Task: estimate the r2SCAN+D3(BJ)-ATM result for the (0 1 0) facet of Ba2ThCu2Se5 (C2/m, #12) (t_film = 4.2 Å).
Answer: calculated band gap 1.99 eV